Calculated properties

## α-cristobalite SiO$_2$(101) at a single-silanol coverage of 4.9 groups/nm², etch step (*O)SiF3 + SF4(g) → *OSF3 + SiF4(g) (SF4 breaking the last Si-O back bond; once the site has reacted with 2 HF), 1.63 nm² cell
r²SCAN+rVV10 results
remark: not checked against measurements
adsorption energy ΔE$_{ads}$ of the unreacted species (more negative = more strongly bound): -0.55 eV
ΔE$_{rxn}$ with reactants and products at infinite separation: 0.17 eV
energy of the separated products relative to the separated reactants for the best site found: -0.31 eV
relative energy of the adsorbed product state (separated reactants = 0): -0.15 eV